| Formula | Case | Functional | Remark | Quadrupole coupling C_Q of ¹⁷O [MHz] | Field-gradient asymmetry η |
|---|---|---|---|---|---|
| InGaZnO4 in the amorphous state | O atom (bonded to 1 In, 1 Ga and 2 Zn; to 1 Ga and 2 Zn without the defect; 3.64 Å from the defect) at an O vacancy holding one H (charge -1; as H on metal; the missing O was bonded to 1 In, 2 Ga and 1 Zn; nearest metals Ga at 1.8 Å, Ga at 2.1 Å, In at 2.3 Å, Zn at 2.4 Å and In at 3.7 Å) | DFT-r2SCAN | such values missed their lab check; a learned potential made the glass; metals trap two of the electrons, and in HSE06 such forms are almost never as stable as charge +1 | -4.25 | 0.75 |